First-principles data

fluorinated monoclinic HfO2(-111), with 18.3 F per nm², surface Hf atom (bonded to 3 O, 4 F and H; 2.2 Å below the adsorbate-free surface's top heavy atom) beside intact adsorbed Si2H6, coverage 0.76 per nm² by HSE06 ΔSCF on r²SCAN+rVV10 geometries (remark: its lab check passed, but had no case like this; the surface is metastable, as it has a lower form; less sure, as electrons probably drifted into a level that the hole pulls down; less sure for a transition metal in a compound) -> core-level Hf 4f7/2 binding-energy shift (relative to the substrate's own line) 0.97 eV